KSnP in P63mc / DFT-PBE / net moment: 0.00 μB/atom
Zn₂Se₂·5H₂O in C2 / r²SCAN+D4 / net moment: 0.00 μB/atom
AuSBr in P2₁/c / DFT-HSE06 / calculated least direct gap: 1.64 eV
CoNiBa₄N₄ in P4/mmm / DFT-PBE / density: 5.56 g/cm³ / cohesive energy: 4.26 eV/atom / states at Fermi level: 0.30 per eV per atom
OsLiO₄ in P2/c / r²SCAN+rVV10 / energy of formation: -1.39 eV/atom
CrLi₄N₃ in C2/m / DFT-r2SCAN / density: 2.56 g/cm³ / energy above competing phases: 48 meV/atom / cohesive energy: 3.77 eV/atom
Sn₂Cr in C2/c, spin-unpolarized / DFT-PBE / bulk modulus: 95 GPa
Mn₅CuGe₂O₁₂ in P1 / DFT-r2SCAN (remark: the magnetic order is undecided) / largest atomic moment: 4.03 μB / magnetisation: 0.00 T / lead of parallel spins over the best other order: -45 meV per magnetic atom
Ga₅CoHo in P4/mmm / DFT-PBE / density: 7.85 g/cm³ / energy above competing phases: -8 meV/atom / states at Fermi level: 0.30 per eV per atom
TbMn2Si2 in I4/mmm / DFT-PBE / density: 6.85 g/cm³ / energy above competing phases: -73 meV/atom / states at Fermi level: 0.50 per eV per atom
MnSm₂SbO₇ in Imma / r²SCAN+U / volume: 12.7 Å³/atom
NiSrSi₂ in Cmcm / DFT-PBE / density: 4.54 g/cm³ / energy above competing phases: -7 meV/atom / cohesive energy: 4.38 eV/atom / states at Fermi level: 0.49 per eV per atom
ordered Ga₀.₅Al₀.₅As in R3m / DFT-r2SCAN / electronic permittivity by r2SCAN: 9.75
SnCaSiO₅ in P1̄ / DFT-HSE06 / calculated band gap: 5.31 eV
Ir₅TaLu₂Si₂ in P4/mbm / DFT-PBE / net moment: 0.00 μB/atom
PdCs₂GeCl₆ in Fm3̄m / r²SCAN+rVV10 / energy of formation: -1.50 eV/atom
Ag4PbSnTe4 in P-3m1 / HSEsol / volume: 27.1 Å³/atom
Mn₂Li₃GeP in P4mm / DFT-r2SCAN / density: 3.64 g/cm³ / energy above competing phases: 10 meV/atom / cohesive energy: 3.16 eV/atom
Ir₂LaB₂C in I4/mmm / DFT-PBE / volume: 13.2 Å³/atom
SrBa₂Te₄ in C2/m / r²SCAN+rVV10 / density: 4.99 g/cm³ / energy above competing phases: 132 meV/atom / cohesive energy: 4.01 eV/atom
potassium hexafluoronickelate(IV) (K₂NiF₆) in Fm3̄m / DFT-HSE06 / calculated band gap: 4.74 eV
trigonal chromium(III) sulfide / DFT-r2SCAN (remark: the magnetic order is undecided) / largest atomic moment: 2.70 μB / magnetisation: 0.20 T / lead of parallel spins over the best other order: -20 meV per magnetic atom; vs experiment: Cr2S3 (β, R-3): ordered moment = 1.72 μB (for Cr, 4.2 K, Cr I site)
Sr₂BN₅ in C2/m, start: HSE06 / GW (G0W0 from HSE06) / calculated band gap: 4.74 eV
Ta₃Hf₂YbGe₃ in P4/nmm / DFT-r2SCAN / volume: 19.1 Å³/atom